## orthorhombic MnSn2F6 in Pnnm
r²SCAN+U results
density: 4.33 g/cm³
energy above competing phases: 18 meV/atom